DFT-PBEsol run on CdS (Cmc21, orthorhombic) finished: volumetric mass density = 4.834 g cm⁻³, mean NN distance = 2.525 Å, average nearest-neighbor distance around Cd (CN = 4) = 2.526 Å [measured: CdS (hexagonal, P63mc): density = 4.83 g/cm³ (293 K)]
DFT-PBEsol run on Mg3Y2Cu (P63/mmc, hexagonal) finished: bulk modulus = 51 GPa
DFT-PBEsol run on BaEu2NiO5 (Immm, orthorhombic), Rb_Ba center, 1/4 substitution finished: ΔE_sub = 2.70 eV
DFT (r2SCAN) run on Hf6FeNi(1 0 0) surface (I4/mmm, tetragonal), 6.7-Å-thick slab finished: E_surf = 1.85 J/m2
DFT (r2SCAN) run on AlB2-type CrB2, Be_Cr center, 1/8 substitution finished: average DOS within approximately ±0.4 eV of the Fermi level = 0.348 states/eV per atom, spin polarization near E_F = 45.15 %, net μ_spin per cell = 12.39 μ_B, largest local spin magnetic moment μ_spin = 1.978 μ_B
DFT-PBEsol run on LaScNi2Sn2 (P-3m1), (10-10) surface, 7.6 Å film finished: E_surf = 1.69 J/m2
MACE-MPA-0 (machine-learned potential) run on SrCaMg4As2P2 (Cmmm, orthorhombic) (remark: doubtful: the cell and its end members may not have kept one structure) finished: E_mix (ref. SrMg2AsP and CaMg2AsP, both Cmmm) = 2.369 meV/atom
DFT (r2SCAN) run on Ti8Ir2Ga (C2/m), (100) surface, 11.3 Å film finished: mean NN distance = 2.580 Å, slab thickness d between the centres of the outermost atoms = 10.14 Å, smallest interatomic separation = 2.410 Å
vdW-DF3-opt2 run on Pt3Se4Te2 (Cm, monoclinic), 2D sheet, 1-layer slab (remark: doubtful: it includes the strain energy of another functional's geometry) finished: E_f = -0.22 eV atom⁻¹
SOGGA run on K2VFCl4 (P4/mmm, tetragonal), neutral Vac_F center, 32-atom cell, μ_i = μ_i(pure element) (remark: doubtful: it includes the strain energy of another functional's geometry) finished: defect formation energy = 4.98 eV
SG4 run on Y2Pd2Cu3(1 0 0) surface (C2/m, monoclinic), 13.3-Å-thick slab (remark: doubtful: it includes the strain energy of another functional's geometry) finished: E_surf = 1.42 J/m2
DFT (r2SCAN) run on MgY3N (Pm-3m, cubic), neutral V_N center, 40-atom supercell finished: average DOS within approximately ±0.4 eV of the Fermi level = 0.796 states/eV per atom
DFT (r2SCAN) run on Au5In2Sb2(11-20) surface (P-3m1, trigonal), 8.2-Å-thick slab finished: E_surf = 0.56 J/m2
HSE06+D3 run on HfZr3Se8 (R-3m), sheet, 3 layers finished: cleavage energy = 0.24 J/m2
DFT-PBEsol run on In3Ga3NP4As (P1) finished: mean atomic volume = 21.2 Å³/atom
DFT-PBEsol run on SrMg3Cu8 (P3m1, trigonal), Zn_Cu center (next to 6 Cu, 3 Mg and 3 Sr), 1/24 substitution finished: average DOS within approximately ±0.4 eV of the Fermi level = 0.375 states/eV per atom